Calculated properties

When α-aluminum arsenate (ε_biax = +1.5% in the (0001) plane) is calculated with PBEsol, the strain energy is 0.753 meV per atom and the average in-plane stress (σxx + σyy)/2 (tensile > 0) is 0.847 GPa.